r2SCAN+rVV10 gives Cs2MnSe2 (space group P4_2/m, #84) a density of 3.53 g/cm³, an energy above the convex hull of competing phases of 83 meV per atom and an atomisation energy per atom of 3.32 eV per atom. DFT-r2SCAN gives Zr2Au2N (space group R-3m, #166) a density of 11.60 g/cm³, an atomisation energy per atom of 5.58 eV per atom and a DOS at EF of 0.69 per eV per atom. DFT-r2SCAN gives Sr5Ru3H16 (space group R3m, #160) a density of 4.35 g/cm³, an energy above the convex hull of competing phases of 29 meV per atom and an atomisation energy per atom of 3.35 eV per atom. DFT-r2SCAN predicts that Gd12Al16Hf3O48 (space group R-3, #148) has a density of 6.44 g/cm³, an energy above the convex hull of competing phases of 45 meV per atom and an atomisation energy per atom of 6.83 eV per atom. r2SCAN+rVV10 predicts that an AgCuGaAlS4(120) slab (space group P222_1, #17) has a surface energy per unit area of 0.68 J m⁻². r2SCAN+rVV10 gives vacancy-ordered double perovskite Rb2ZrCl6 (space group Fm-3m, #225) a density of 3.10 g/cm³, an energy above the convex hull of competing phases of -134 meV per atom and an atomisation energy per atom of 4.05 eV per atom. Experimentally, it has a density of 2.94 g/cm³ (298 K). DFT-r2SCAN predicts that the (001) surface of TiMo2Au (space group P4/nmm) has a surface energy per unit area of 1.53 J m⁻². DFT-r2SCAN gives BaSc3InN2 (space group P4/nmm) a calculated E_gap of 0.00 eV.